compound; system; theory; remark; result
baddeleyite (O2Zr); fluorine-aluminum pair (F_{O}–Al_{Zr}), +1 charge state, spin-1/2, at the O site with 3 Zr neighbors at an average distance of 2.09 Å, near-C1 symmetry; HSE06; a lower, rearranged state exists; "combined contribution of all aluminum atoms to the net spin magnetisation 0.00 electrons; combined contribution of all fluorine atoms to the net spin magnetisation 0.00 electrons; combined contribution of all oxygen atoms to the net spin magnetisation 1.03 electrons; combined contribution of all zirconium atoms to the net spin magnetisation -0.03 electrons"
ferroelectric Pca2_1 ZrO2(111) film sandwiched between Re(0001) electrodes under short-circuit conditions; 6 cation layers thick, hcp Re strained to match the film, abrupt interfaces, single domain, polarization relative to cubic fluorite; RPBE on r²SCAN+rVV10 geometries; not checked against measurements; out-of-plane internal field E_int in the film (positive if parallel to the polarization) -1.3 MV/cm
Si-I; gallium-gold pair (Ga_{Si}–Au_{Si}), charge -1, spin 1/2, about Cs symmetry, nucleus: Si with 3 Si at 2.32 to 2.37 Å and 1 Au at 2.39 Å, with the most spin, mean of 2 alike; HSE06; the isotropic part lacks core polarization; "²⁹Si A-tensor principal component of least magnitude -84.5 MHz; ²⁹Si principal hyperfine coupling constant (intermediate in magnitude) -85.9 MHz; largest-magnitude principal value of the ²⁹Si hyperfine tensor -154 MHz"
N vacancy with added 2 H near the interface of pseudomorphic Al0.25Ga0.75N on GaN(0001); 1.6 Å into the GaN from its (0001) gallium-face interface with Al0.25Ga0.75N (interface 1); HISS; "one site in one model; not checked against measurements"; "binding energy against dissociation into 2 free H atoms (positive = bound), with charge +1 conserved 4.41 eV; binding energy against dissociation into 2 free H atoms (positive = bound), with charge 0 conserved 4.10 eV; binding energy against dissociation into 2 free H atoms (positive = bound), with charge -1 conserved 4.05 eV; E_b relative to 2 isolated H atoms (E_b > 0 if bound), E_F at midgap of GaN 4.41 eV; E_bind (positive = bound) referenced to 2 H atoms in vacuum, E_F = E_C of GaN 4.05 eV"